Calculated properties

| Compound | Case | Method | Remark | Result |
|---|---|---|---|---|
| adsorbed RuH(PF3)4 on Al/Ru-terminated RuAl(110) | - | rev-vdW-DF2 | - | longest Ru-P bond length within the adsorbate 2.48 Å; longest F-P bond length within the adsorbate 1.78 Å; Ru-H bond length within the adsorbate 1.98 Å |
| the reaction Rh(hfac)(CO)2* + O* → Rh(hfac)(CO)* + CO2* on Rh(100) | hfac: hexafluoroacetylacetonate | rev-vdW-DF2 | this method puts whole depositions too far uphill | reaction energy (each species adsorbed separately) 0.60 eV |
| breaking of the Ta-O bond in a cluster model of Ta2O5, TaO(OH)2-OTaO(OH)2, on reaction with OH⁻ in the aqueous phase | etchant at 1 mol/L, no additional explicit waters, hydrolysis path | LC-ωPBE-D3(BJ)/SMD//B3LYP-D4 | this method missed its lab check; in ωB97M-V/SMD it lies below a neighboring minimum, so is no barrier from that side; includes the metal's uptake of water; the metal may hold too few waters; with so few waters the separated reactants lie too high, so the etchant seems too reactive; forms with a further bridge, which can be much lower, were left out | Gibbs energy of the transition state relative to the separated reactants (Ta-O breaks, 25 °C) -50.2 kJ/mol |
| Ti at the coherent interface of Cu(111) with two sheets of h-BN | most stable interstitial site that displaces no host atom, one solute atom per 0.66 nm², matched at 1:1 surface cells, rotated by 0°, BN strained by 0.7% and 0.7% | r2SCAN+rVV10 | not checked against measurements; an idealized interface, with no sites tried inside the BN | segregation energy from a substitutional site in bulk Cu (negative if bound) 1.25 eV |